Experiment gives CaF2 (Fm-3m) a band gap of 12.2 eV. With HSE06 hybrid DFT, we obtain for CaF₂ [Fm3̄m] a calculated band gap of 9.3 eV. With r2SCAN meta-GGA, we obtain for Ta₈ZrNb [P1̄] a calculated band gap of 0.0 eV. With HSE06 hybrid DFT, we obtain for Ba₂Zn₂SiPb [P6̄m2] (strained +0.75% in shear between [11̄00] and [112̄0]) a calculated band gap of 0.0 eV. With DFT-LDA, we obtain for Ge3Si [P-4m2] (at 4 GPa) a calculated band gap of 0.3 eV. With HSE06 hybrid DFT, we obtain for ordered Sc₀.₂₅Al₀.₇₅N [Amm2] (at 5 GPa) a calculated band gap of 4.1 eV. With DFT (PBEsol), we obtain for Zr₂Co₂NiIr [C2/m] a calculated band gap of 0.0 eV. Calculations on Ag3SbO4 [P-43n] with HSE06 hybrid DFT (remark: doubtful) yield a calculated band gap of 0.7 eV. As measured, unstrained BaF2 (fluorite, Fm-3m) has a band gap of 10.59 eV (low temperature). Calculations on cubic BaF2 [Fm-3m] (+1.6% biaxial strain in the (110) plane) with optB88-vdW yield a calculated band gap of 6.6 eV. With HISS, we obtain for CuPN2 [I-42d] (-2.4% uniaxial strain along [001]) a calculated band gap of 4.0 eV. With WC, we obtain for TiW2Pt2Al3 [P4mm] a calculated band gap of 0.0 eV. Calculations on Pb₄SSe₂Te [Cmmm] with HISS yield a calculated band gap of 0.8 eV. Calculations on ordered Ga₀.₄Al₀.₆As [Cm] with HSE06 hybrid DFT yield a calculated band gap of 2.1 eV. With B1WC, we obtain for B2NP [Pmn21] (+1.8% shear strain between [100] and [010]) a calculated band gap of 1.1 eV. When unstrained CdS (P63mc) is measured, the band gap is 2.4 eV (295 K). Calculations on wurtzite CdS [P63mc] (+4.5% biaxial strain in the (0001) plane, other dimensions held) with HSE06 hybrid DFT yield a calculated band gap of 1.9 eV. With HSE06 hybrid DFT, we obtain for NaLiIn₂Te₄ [I4̄] (strained +4.5% in shear between [001] and [100]) a calculated band gap of 2.1 eV. Calculations on Mn2Co3Al [Cmmm] with BEEF-vdW yield a calculated band gap of 0.0 eV. In experiments on MgSiO3 (enstatite, Pbca), the band gap is 8.8 eV (300 K, normal-incidence specular reflectance). Calculations on MgSiO₃ ilmenite with DFT (PBEsol) yield a calculated band gap of 6.0 eV. Calculations on Pd₅Sn [R32] (keeping the Au₅Sn lattice) with HSE06 hybrid DFT yield a calculated band gap of 0.0 eV. Calculations on Al₂AsBi [R3m] with HSE06 hybrid DFT yield a calculated band gap of 0.4 eV. Calculations on CaGeO3 perovskite [Pnma] (-2.25% biaxial strain in the (100) plane) with HISS yield a calculated band gap of 5.2 eV. With BEEF-vdW, we obtain for Ca₂Mg₂Ag₃AuZn₂ [C2] a calculated band gap of 0.0 eV. With HSE06 hybrid DFT, we obtain for NbZrTa₂Ge₂ [I4mm] a calculated band gap of 0.0 eV. Calculations on Cr₄Mg [P1̄] with HSE06 hybrid DFT yield a calculated band gap of 0.0 eV. With HSE06 hybrid DFT, we obtain for LiLaOS [P4/nmm] a calculated band gap of 4.2 eV.